DFT results

Task: estimate the PBEsol result for tetragonal TaCoNi2 (P4/mmm, #123).
Answer: V/N 12 Å³ per atom

Task: estimate the MACE-MPA-0 (machine-learned potential) result for Ni3Co4Pt3 (P3m1).
Answer: lowest optical-branch frequency at the BZ center (negative for an imaginary mode) 35.01 cm-1